A B atom (bonded to 4 H, and to Si of the surface) of intact adsorbed BH3 on dimerized (100) surface of Si0.5Ge0.5 with (2×1) periodicity and one hydrogen atom adsorbed on each dimer atom (at a coverage of 0.82/nm²) was studied in HSE06 ΔSCF on r2SCAN+rVV10 geometries (remark: its lab check passed, but had no case like this; one random arrangement of the alloy), where its B 1s BE (vs. E_vac of the adsorbate-free surface, one-point calibration to experiment) equals 192.80 eV.